{"compound": "a single Al adatom on Au(111)", "method": "transition-state theory on r²SCAN+rVV10", "remark": "this method missed its lab check on barriers; only a scale, as the barrier is under 3 kT", "rate constant k_hop(100 °C) per path, easiest direction [s⁻¹]": 2.6e+11, "rate constant k_hop(250 °C) per path, easiest direction [s⁻¹]": 5.6e+11, "rate constant k_hop(400 °C) per path, easiest direction [s⁻¹]": 8.6e+11}
{"compound": "a single Cu adatom on Ir(111) with a quarter monolayer of C", "method": "transition-state theory on r²SCAN+rVV10", "remark": "not checked against measurements; the added element's arrangement is assumed", "rate constant k_hop(25 °C) per path, easiest direction [s⁻¹]": 0.054, "rate constant k_hop(100 °C) per path, easiest direction [s⁻¹]": 33, "rate constant k_hop(250 °C) per path, easiest direction [s⁻¹]": 49000, "rate constant k_hop(400 °C) per path, easiest direction [s⁻¹]": 2.8e+06}
{"compound": "isolated Cu adatom on Mo(110) with 25% Zr in the top layer", "method": "transition-state theory on r²SCAN+rVV10", "remark": "not checked against measurements; the added element's arrangement is assumed", "rate constant k_hop(25 °C) per path, easiest direction [s⁻¹]": 9.1, "rate constant k_hop(100 °C) per path, easiest direction [s⁻¹]": 1900, "rate constant k_hop(250 °C) per path, easiest direction [s⁻¹]": 820000, "rate constant k_hop(400 °C) per path, easiest direction [s⁻¹]": 2.4e+07}
{"compound": "a single Cu adatom on Cu(111) with Co in a quarter of its top layer", "method": "transition-state theory on RPBE with PBEsol's prefactor", "remark": "not checked against measurements; the added element's arrangement is assumed", "rate constant k_hop(25 °C) per path, easiest direction [s⁻¹]": 1.8e+10, "rate constant k_hop(100 °C) per path, easiest direction [s⁻¹]": 4.6e+10}
{"compound": "lone Ir adatom on a single pseudomorphic Ir layer supported on Rh(111)", "method": "transition-state theory on RPBE with PBEsol's prefactor", "remark": "not checked against measurements; the added element's arrangement is assumed", "rate constant k_hop(25 °C) per path, easiest direction [s⁻¹]": 1.6e+06, "rate constant k_hop(100 °C) per path, easiest direction [s⁻¹]": 2.8e+07, "rate constant k_hop(250 °C) per path, easiest direction [s⁻¹]": 7.3e+08, "rate constant k_hop(400 °C) per path, easiest direction [s⁻¹]": 4.4e+09}
{"compound": "isolated Co(ads) on biaxially strained Ru(0001) (ε = −3%, compressive)", "method": "transition-state theory on RPBE with r²SCAN+rVV10's prefactor", "remark": "not checked against measurements", "rate constant k_hop(25 °C) per path, easiest direction [s⁻¹]": 9.2e+08, "rate constant k_hop(100 °C) per path, easiest direction [s⁻¹]": 4.5e+09, "rate constant k_hop(250 °C) per path, easiest direction [s⁻¹]": 2.7e+10, "rate constant k_hop(400 °C) per path, easiest direction [s⁻¹]": 7.3e+10}
{"compound": "a single Mo adatom on Co(0001) with Si in a quarter of its top layer", "method": "transition-state theory on r²SCAN+rVV10 with RPBE's prefactor", "remark": "not checked against measurements; the added element's arrangement is assumed", "rate constant k_hop(25 °C) per path, easiest direction [s⁻¹]": 9.8e+09, "rate constant k_hop(100 °C) per path, easiest direction [s⁻¹]": 3.2e+10, "rate constant k_hop(250 °C) per path, easiest direction [s⁻¹]": 1.2e+11}
{"compound": "individual Mo atom on the (0001) surface of Zn", "method": "transition-state theory on PBEsol with r²SCAN+rVV10's prefactor", "remark": "the same calculation in r2SCAN+rVV10 missed its lab check on barriers; functionals disagree on its spin", "rate constant k_hop(25 °C) per path, easiest direction [s⁻¹]": 0.0052, "rate constant k_hop(100 °C) per path, easiest direction [s⁻¹]": 7.1, "rate constant k_hop(250 °C) per path, easiest direction [s⁻¹]": 26000, "rate constant k_hop(400 °C) per path, easiest direction [s⁻¹]": 2.5e+06}
{"compound": "isolated Cu adatom on W(110) with 25% Co in the top layer", "method": "transition-state theory on PBEsol", "remark": "not checked against measurements; the added element's arrangement is assumed", "rate constant k_hop(25 °C) per path, easiest direction [s⁻¹]": 800, "rate constant k_hop(100 °C) per path, easiest direction [s⁻¹]": 65000, "rate constant k_hop(250 °C) per path, easiest direction [s⁻¹]": 9.7e+06, "rate constant k_hop(400 °C) per path, easiest direction [s⁻¹]": 1.6e+08}
{"compound": "individual Ru atom on the (100) surface of Ag", "method": "transition-state theory on RPBE with r²SCAN+rVV10's prefactor", "remark": "the same calculation in r2SCAN+rVV10 missed its lab check on barriers", "rate constant k_hop(25 °C) per path, easiest direction [s⁻¹]": 0.85, "rate constant k_hop(100 °C) per path, easiest direction [s⁻¹]": 300, "rate constant k_hop(250 °C) per path, easiest direction [s⁻¹]": 240000, "rate constant k_hop(400 °C) per path, easiest direction [s⁻¹]": 9.9e+06}
{"compound": "single Pd adatom on clean TiN(100)", "method": "transition-state theory on RPBE with r²SCAN+rVV10's prefactor", "remark": "the same calculation in r2SCAN+rVV10 missed its lab check on barriers; the program warned about an electronic state; only a scale, as the barrier is under 3 kT", "rate constant k_hop(400 °C) per path, easiest direction [s⁻¹]": 3e+10}
{"compound": "isolated Al adatom on clean β-Mo2N(001)", "method": "transition-state theory on rev-vdW-DF2", "remark": "the same calculation in r2SCAN+rVV10 missed its lab check on barriers", "rate constant k_hop(25 °C) per path, easiest direction [s⁻¹]": 0.11, "rate constant k_hop(100 °C) per path, easiest direction [s⁻¹]": 64, "rate constant k_hop(250 °C) per path, easiest direction [s⁻¹]": 93000, "rate constant k_hop(400 °C) per path, easiest direction [s⁻¹]": 5.3e+06}